Computed values

r2SCAN+U predicts that K2NiF6 in Fm-3m has an ε(0) of 4.8.